Computed values

## Ho2SrTe4 (R-3m, no. 166)
r²SCAN+rVV10 results
calculated density: 6.34 g/cm^3
formation energy with respect to competing phases: 67 meV/atom